DFT results

Q: What does r²SCAN give for the (110) face of Fe3Pt (space group Fm-3m) (outermost layer Fe3Pt, subsurface Fe3Pt)?
A: The outward relaxation of surface Pt atoms relative to the slab center is -0.06 angstrom.

Task: estimate the r²SCAN result for the (110) face of zinc blende aluminum arsenide (space group F-43m) (outermost layer AlAs, subsurface AlAs).
Answer: outward relaxation of surface Al atoms relative to the slab center -0.47 angstrom and outward relaxation of surface As atoms relative to the slab center 0.20 angstrom

Task: estimate the r²SCAN+U result for the (210) face of rock salt manganese(II) oxide (space group Fm-3m) (outermost layer MnO, subsurface MnO).
Answer: outward relaxation of surface O atoms relative to the slab center -0.08 angstrom and outward relaxation of surface Mn atoms relative to the slab center -0.11 angstrom

Task: estimate the r²SCAN result for the (110) face of Fe3Al8 (space group C2/c) (outermost layer Al, subsurface FeAl).
Answer: outward relaxation of surface Al atoms relative to the slab center 0.14 angstrom

Task: estimate the r²SCAN+rVV10 result for the (102) face of Cd4Te2SeS (space group I-42m) (outermost layer Cd4Te2SeS, subsurface Cd4Te2SeS).
Answer: outward relaxation of surface Te atoms relative to the slab center 0.34 angstrom, outward relaxation of surface S atoms relative to the slab center -0.01 angstrom and outward relaxation of surface Se atoms relative to the slab center 0.10 angstrom

Task: estimate the r²SCAN result for the (10-10) face of Li3DySb2 (space group P-3m1) (outermost layer Li (out of LiSb), subsurface Sb (out of LiSb) and LiDy).
Answer: outward relaxation of surface Li atoms relative to the slab center 0.09 angstrom

Task: estimate the r²SCAN result for the (001) face of Sr3W2O9 (space group C2/c) (outermost layer Sr, subsurface 3 O).
Answer: outward relaxation of surface Sr atoms relative to the slab center -0.34 angstrom

Q: What does r²SCAN give for the (011) face of beta-barium orthotitanate (outermost layer O, subsurface O and Ba)?
A: The outward relaxation of surface O atoms relative to the slab center is -0.21 angstrom.

Q: What does r²SCAN give for the (100) face of WO3 (tungsten trioxide) (space group P-42_1m) (outermost layer a half-occupied layer of O, subsurface a half-occupied layer of O and W)?
A: The outward relaxation of surface O atoms relative to the slab center is 0.18 angstrom.

Q: What does r²SCAN give for the (011) surface of Ca5MoN5 (space group Pbcm) (ending in N over CaN, Ca, Ca (out of Ca2N) and CaMo)?
A: The outward relaxation of surface N atoms relative to the slab center is -0.17 angstrom.

Task: estimate the r²SCAN+rVV10 result for the (121) face of Ba2SrSnO (space group Imma) (outermost layer BaSr, subsurface Ba2Sn2O2).
Answer: outward relaxation of surface Sr atoms relative to the slab center -0.36 angstrom and outward relaxation of surface Ba atoms relative to the slab center -0.22 angstrom

Q: What does r²SCAN give for the (001) face of BeSiP2 (space group I-42d) (outermost layer a half-occupied layer of P, subsurface BeSi)?
A: The outward relaxation of surface P atoms relative to the slab center is -0.01 angstrom.

Q: What does r²SCAN give for the (001) face of Zr4NbC4 (space group I4/m) (outermost layer Zr4NbC4, subsurface Zr4NbC4)?
A: The outward relaxation of surface C atoms relative to the slab center is 0.01 angstrom, the outward relaxation of surface Zr atoms relative to the slab center is -0.09 angstrom and the outward relaxation of surface Nb atoms relative to the slab center is -0.08 angstrom.

Q: What does r²SCAN+rVV10 give for the (112) face of Ba2AgAu4Sb3 (space group P-4m2) (outermost layer AuSb, subsurface Ba2AgAu2Sb)?
A: The outward relaxation of surface Sb atoms relative to the slab center is 0.28 angstrom and the outward relaxation of surface Au atoms relative to the slab center is -0.51 angstrom.

Task: estimate the r²SCAN result for the (101) face of Eu3Al2P4 (space group C2/c) (outermost layer Al, subsurface P).
Answer: outward relaxation of surface Al atoms relative to the slab center -0.66 angstrom

Task: estimate the r²SCAN result for the (100) face of Ba2NiReO6 (space group Fm-3m) (outermost layer a half-occupied layer of Ba, subsurface O).
Answer: outward relaxation of surface Ba atoms relative to the slab center -0.20 angstrom

Task: estimate the r²SCAN result for the (100) face of half-Heusler ErPtSb (outermost layer a half-occupied layer of Pt, subsurface ErSb).
Answer: outward relaxation of surface Pt atoms relative to the slab center -0.54 angstrom

Task: estimate the r²SCAN+rVV10 result for the (001) surface of Tl4Ta2S11 (space group P-1) (ending in S over Tl).
Answer: outward relaxation of surface S atoms relative to the slab center 0.03 angstrom

Q: What does r²SCAN give for the (10-1) face of Ba2P6O17 (space group P2_1) (outermost layer O (out of BaO), subsurface a half-occupied layer of O, a half-occupied layer of O, P, O, Ba (out of BaO) and O)?
A: The outward relaxation of surface O atoms relative to the slab center is -0.11 angstrom.

Task: estimate the r²SCAN+rVV10 result for the (102) surface of Hg4Te2SeS (space group I-42m) (ending in Hg4Te2SeS over Hg4Te2SeS).
Answer: outward relaxation of surface Se atoms relative to the slab center 0.11 angstrom, outward relaxation of surface S atoms relative to the slab center 0.01 angstrom and outward relaxation of surface Te atoms relative to the slab center 0.28 angstrom

Q: What does r²SCAN give for the (001) face of Gd3Ir (space group Pnma) (outermost layer Ir, subsurface Gd)?
A: The outward relaxation of surface Ir atoms relative to the slab center is -1.07 angstrom.

Q: What does r²SCAN+rVV10 give for the (10-1) surface of Sb4Se3S3 (space group P21/m) (ending in Se over Se)?
A: The outward relaxation of surface Se atoms relative to the slab center is -0.15 angstrom.

Task: estimate the r²SCAN result for the (40-1) face of NiCr2Se4 (space group C2/m) (outermost layer a half-occupied layer of Ni, subsurface Se).
Answer: outward relaxation of surface Ni atoms relative to the slab center -0.38 angstrom

Q: What does r²SCAN give for the (001) face of Rb2ZnH4 (space group Pnma) (outermost layer Rb, subsurface 2 H)?
A: The outward relaxation of surface Rb atoms relative to the slab center is -0.06 angstrom.

Q: What does r²SCAN give for the (112) face of VFe2B4 (space group Immm) (outermost layer B, subsurface FeB)?
A: The outward relaxation of surface B atoms relative to the slab center is -0.07 angstrom.

Q: What does r²SCAN give for the (100) surface of orthorhombic ZnGeN2 (space group Pna21) (ending in ZnGeN2 over ZnGeN2)?
A: The outward relaxation of surface Ge atoms relative to the slab center is -0.34 angstrom and the outward relaxation of surface Zn atoms relative to the slab center is -0.19 angstrom.

Q: What does r²SCAN+rVV10 give for the (0001) face of GeSiTe3 (space group P-31m) (outermost layer 3 Te, subsurface Si)?
A: The outward relaxation of surface Te atoms relative to the slab center is -0.01 angstrom.

Q: What does r²SCAN give for the (001) surface of Ru2Sn3 (space group P-4c2) (ending in half a plane of Ru over 2 Sn)?
A: The outward relaxation of surface Ru atoms relative to the slab center is -0.37 angstrom.

Q: What does r²SCAN+rVV10 give for the (001) face of LaOI (lanthanum oxyiodide) (space group P4/nmm) (outermost layer I, subsurface La)?
A: The outward relaxation of surface I atoms relative to the slab center is 0.02 angstrom.

Q: What does r²SCAN give for the (100) surface of NdRhSi3 (space group I4mm) (ending in NdRhSi3 over NdRhSi3)?
A: The outward relaxation of surface Si atoms relative to the slab center is -0.02 angstrom, the outward relaxation of surface Rh atoms relative to the slab center is -0.07 angstrom and the outward relaxation of surface Nd atoms relative to the slab center is -0.16 angstrom.

Q: What does r²SCAN give for the (001) face of FePSe (space group P2_1/c) (outermost layer P, subsurface Se)?
A: The outward relaxation of surface P atoms relative to the slab center is -0.41 angstrom.

Q: What does r²SCAN give for the (001) surface of Y4ScRh5 (space group P4/mmm) (ending in half a plane of Rh over Y, Rh, Y, Rh and Sc)?
A: The outward relaxation of surface Rh atoms relative to the slab center is -0.48 angstrom.